Computed values

Q: What does r2SCAN+rVV10 give for rhombohedral RbSbTeSe (R3m, #160)?
A: The modulus of rigidity is 19 GPa and the Young's modulus is 48 GPa.

Q: What does r2SCAN give for orthorhombic RbCu2VSe2S2 (Ama2, #40)?
A: The modulus of rigidity is 13 GPa and the Young's modulus is 33 GPa.

Task: estimate the r2SCAN result for orthorhombic SrGaThTaN3 (Cmcm, #63).
Answer: modulus of rigidity 67 GPa and Young's modulus 170 GPa

As measured, PbMoO4 (I41/a) has a shear modulus of 24.45 GPa (298 K, Hill average from single-crystal elastic constants, ultrasonic pulse) and a Young's modulus of 66 GPa.
Task: estimate the r2SCAN result for tetragonal lead(II) molybdate (I41/amd, #141).
Answer: modulus of rigidity 16 GPa and Young's modulus 46 GPa

Q: What does r2SCAN give for cubic Ti8C3N4 (P4332, #212)?
A: The modulus of rigidity is 171 GPa and the Young's modulus is 417 GPa.

Q: What does r2SCAN give for monoclinic Ba7GdZr2Ti6O23N (Cm, #8)?
A: The modulus of rigidity is 74 GPa and the Young's modulus is 184 GPa.

Task: estimate the r2SCAN+U result for orthorhombic CrMoO4 (Cmmm, #65).
Answer: modulus of rigidity 121 GPa and Young's modulus 311 GPa

Task: estimate the r2SCAN result for CsCl-type YAg.
Answer: modulus of rigidity 30 GPa and Young's modulus 80 GPa

Task: estimate the r2SCAN result for tetragonal Mn2Ni3Sn2 (P-4m2, #115).
Answer: modulus of rigidity 53 GPa and Young's modulus 139 GPa

Q: What does r2SCAN give for ZnP2Cl (P21/c)?
A: The modulus of rigidity is 16 GPa and the Young's modulus is 39 GPa.

Q: What does r2SCAN give for orthorhombic Mn2IrB2 (Cmmm, #65)?
A: The modulus of rigidity is 163 GPa and the Young's modulus is 395 GPa.

Task: estimate the r2SCAN+rVV10 result for trigonal CoTe3 (P-31m, #162).
Answer: modulus of rigidity 28 GPa and Young's modulus 72 GPa

Q: What does r2SCAN+U give for triclinic CsCu3Co4Mn2O12 (P-1, #2)?
A: The modulus of rigidity is 39 GPa and the Young's modulus is 103 GPa.

Task: estimate the r2SCAN+rVV10 result for hexagonal CsLa2Y2Te5 (P63/mmc, #194).
Answer: modulus of rigidity 21 GPa and Young's modulus 55 GPa

Q: What does r2SCAN give for rhombohedral Sc10V10C19 (R-3m, #166)?
A: The modulus of rigidity is 137 GPa and the Young's modulus is 332 GPa.

Task: estimate the r2SCAN+rVV10 result for hexagonal CsNi3In5 (P6/mmm, #191).
Answer: modulus of rigidity 23 GPa and Young's modulus 58 GPa

Task: estimate the r2SCAN result for monoclinic trihafnium tetranitride (C2/m, #12).
Answer: modulus of rigidity 130 GPa and Young's modulus 323 GPa

Q: What does r2SCAN+U give for triclinic CuAl2SiO6 (P1, #1)?
A: The modulus of rigidity is 86 GPa and the Young's modulus is 230 GPa.

Q: What does r2SCAN give for monoclinic Tl3Ga5O12 (P21, #4)?
A: The modulus of rigidity is 46 GPa and the Young's modulus is 119 GPa.

Task: estimate the PBEsol result for tetragonal MgCd2BeTe4 (I-4, #82).
Answer: modulus of rigidity 17 GPa and Young's modulus 46 GPa

Q: What does r2SCAN give for tetragonal Ca3Ga2Te2O12 (I41/acd, #142)?
A: The modulus of rigidity is 58 GPa and the Young's modulus is 145 GPa.

Q: What does r2SCAN give for trigonal Ti4Hg2C2N (P-3m1, #164)?
A: The modulus of rigidity is 72 GPa and the Young's modulus is 186 GPa.

Task: estimate the r2SCAN result for trigonal Ti2Ta3Hg2C4 (P-3m1, #164).
Answer: modulus of rigidity 96 GPa and Young's modulus 245 GPa

Q: What does r2SCAN give for trigonal PdPtIn2 (P-3m1, #164)?
A: The modulus of rigidity is 25 GPa and the Young's modulus is 69 GPa.

Task: estimate the r2SCAN result for Y12Si24N43 (Cmm2).
Answer: modulus of rigidity 94 GPa and Young's modulus 231 GPa

Task: estimate the r2SCAN+rVV10 result for tetragonal Cs2LiScAs2 (P-4m2, #115).
Answer: modulus of rigidity 17 GPa and Young's modulus 43 GPa

Task: estimate the r2SCAN+U result for V2Si4O13 (C2).
Answer: modulus of rigidity 13 GPa and Young's modulus 34 GPa

Q: What does r2SCAN give for Ga10As13I3 (Pm-3)?
A: The modulus of rigidity is 37 GPa and the Young's modulus is 92 GPa.

Task: estimate the r2SCAN+rVV10 result for rhombohedral Sc2PdSb2 (R3m, #160).
Answer: modulus of rigidity 42 GPa and Young's modulus 110 GPa

Task: estimate the r2SCAN result for ZrNiBi (F-43m).
Answer: modulus of rigidity 44 GPa and Young's modulus 116 GPa

Q: What does r2SCAN give for triclinic LiSc12(NH)(NH2)5F30 (P1, #1)?
A: The modulus of rigidity is 28 GPa and the Young's modulus is 61 GPa.

Q: What does PBEsol give for tetragonal KMn8O16 (P4/n, #85)?
A: The modulus of rigidity is 58 GPa and the Young's modulus is 153 GPa.